DFT results

amorphous HfO2 with 6.7 OH per 100 Å² of surface, (cyclopentadienyl)trimethoxohafnium adsorbed on a full inhibitor layer of bis(dimethylamino)dimethylsilane (bound by SiMe2(NMe2)2 + H* → SiC4H12N* + C2H7N; 1.7 per nm²), less one molecule per cell,, 1.19 nm² of surface per supercell / transition-state theory on optB88-vdW//r²SCAN+rVV10 (remark: not checked against measurements; one patch of a glass that a learned potential made; with estimated vibrations) / Ea(molecular desorption, 250 °C) in the Arrhenius rate law 1.94 eV / log10 of the first-order rate constant for molecular desorption in s⁻¹ at 150 °C 1.0 / log10 of the first-order rate constant for molecular desorption in s⁻¹ at 250 °C 5.5 / log10 of the first-order rate constant for molecular desorption in s⁻¹ at 350 °C 8.5
Si, Au interstitial, total magnetic moment 1 μB for q = 0 and 0 μB for q = -1, metastable configuration at q = 0 / hybrid DFT (HSE06) (remark: one charge is never the lowest (negative U); one vibration describes it poorly; from an extrapolated curve; such values missed their lab check) / mean number of phonons emitted (Huang–Rhys factor) on relaxing in charge state -1 from the charge 0 geometry 67
CCCC* dissociation to 2 C2* on the Si termination of Mo3Si(110) / rev-vdW-DF2 (remark: not checked against measurements) / ΔE_rxn (species adsorbed separately) -0.08 eV
H2SO4-induced splitting of Si(OH)2F-OSiH3 (SiO2 model cluster) at its Si–O bond under aqueous conditions, 3 more waters included explicitly, 1 mol dm⁻³ etchant with its components already associated, proceeds associatively / PBE0-D3(BJ)/SMD//B3LYP-D4 (remark: this method missed its lab check; the change with temperature is unreliable) / log10 k (Eyring, per bond, k in s⁻¹, 80 °C, 1 M preassociated etchant) 0.7 / log10 k (Eyring, per bond, k in s⁻¹, 160 °C, 1 M preassociated etchant) 1.0